When the (10-10) facet of Au$_9$Mg in P-3m1, trigonal is calculated with r²SCAN, the surface energy is 0.9 J/m2.
We ran r2SCAN (Freysoldt) on 10^17.6 cm⁻³ Si in AlGaN with 35% Al, grown at 1300 °C and Δμ(N) = −1.1 eV and found that its log10 of the free electrons per cm³ is 17.42, its log10 of the cation vacancies per cm³, bound ones included is 5.450 and its supersaturation of the donor is -1.14 eV.
When rock-salt lanthanum monoxide is calculated with r²SCAN, the volume is 17 Å³/atom.
When cesium ditungstate in C2/c, monoclinic is calculated with r²SCAN, the volume is 22 Å³/atom.
When rhombohedral cesium germanium bromide in R3m, rhombohedral is calculated with r2SCAN+rVV10, the formation energy is -1.2 eV/atom.
We ran r²SCAN on ReMoW$_2$C$_4$ in P3m1, trigonal and found that its formation energy is -0.1 eV/atom.
When NiGe2 in Cmce is calculated with GGA-PBEsol, the density is 7.70 g/cm³ and the states at Fermi level is 0.38 per eV per atom.
When the (001) surface of NaThHf2Pd5 in P4/nmm is calculated with r2SCAN+rVV10, the work function is 2.3 eV.
When K2Au2ZrTe4 in P42/mcm is calculated with HSE, the computed least direct gap is 1.72 eV.
We ran HSE on double perovskite cesium sodium scandium chloride in Fm-3m, cubic and found that its computed band gap is 5.5 eV.
We ran r2SCAN+rVV10 on HfAsS$_4$ in Pm, monoclinic and found that its formation energy is -0.9 eV/atom.
When NiPaSb$_2$ in P4/nmm, tetragonal is calculated with r²SCAN, the density is 10.19 g/cm³, the energy above competing phases is 37 meV/atom, the cohesive energy is 4.61 eV/atom and the states at Fermi level is 0.65 per eV per atom.
When V$_3$GeC in Cmcm, orthorhombic is calculated with r²SCAN, the formation energy is -0.5 eV/atom.
When gallium-doped Ge–10% Si alloy grown at 800 °C with a dopant concentration of 10^20.07 cm⁻³ is calculated with r2SCAN, the log10 of the holes per cm³ is 20.07, the log10 of the solubility per cm³ is 20.86 and the supersaturation is -0.541 eV.
When SnCl2 in P4/nmm is calculated with HSE06+D3, the computed band gap is 3.6 eV. Measurements on SnCl2 (Pnma) find a band gap of 3.9 eV.
When CdNa$_2$SiO$_4$ in I-4, tetragonal is calculated with GGA-PBEsol, the density is 3.79 g/cm³.